Formula; Space group; Case; Method; E_f(V_O) at the surface [eV]
Ca8CoNbO39RbSbTa9Tl3; No. 1; element: O; r²SCAN; 4.04